With scalar-relativistic ωB97M-V, we obtain for a free pair of neutral molybdenum and rhodium atoms (lowest electronic state found, relative to the separate atoms) (remark: not checked against measurements) an interaction energy (1.3 Å apart) of 38.25 eV, an interaction energy (1.4 Å apart) of 21.43 eV, an interaction energy (1.5 Å apart) of 11.27 eV, an interaction energy (1.6 Å apart) of 5.294 eV, an interaction energy (1.8 Å apart) of -0.003 eV and an interaction energy (2 Å apart) of -1.559 eV.
With HISS, we obtain for the N_O defect in a-In-Ga-Zn-O with a cation ratio of In:Ga:Zn = 2:3:1 (at an O site originally bonded to Ga at 1.88 Å, Ga at 2.02 Å, Zn at 2.12 Å, In at 2.22 Å) (remark: a learned potential made the glass; not checked against measurements, and a related check on crystals missed; a single hole may be bound too weakly; one site in one model) a transition level below conduction band (+1/0) of 2.05 eV, a transition level below conduction band (0/-1) of 1.48 eV, a transition level above valence band (+1/0) of 1.61 eV and a transition level above valence band (0/-1) of 2.18 eV.